At the PBE0-D3(BJ)//ωB97X-D3(BJ) level, the gas-phase dissociation MgMeCl → MgMe + Cl (remark: not checked against measurements) shows a bond dissociation energy at 0 K of 4.76 eV.
At the ωB97M-V//ωB97X-D3(BJ) level, the vapor-phase elimination of atomic H from RhH(OAc)2 to give Rh(OAc)2 (remark: not checked against measurements) shows a bond dissociation energy at 0 K of 2.50 eV.
According to PBE0-D3(BJ)//ωB97X-D3(BJ), the vapor-phase elimination of atomic Cl from SiOCl(OH) to give SiO(OH) (remark: not checked against measurements) has a bond dissociation energy at 0 K of 4.42 eV.
At the ωB97M-V//ωB97X-D3(BJ) level, the gas-phase dissociation SiMe2(CF3) → SiMe(CF3) + CH3 (remark: not checked against measurements) shows a bond dissociation energy at 0 K of 2.60 eV.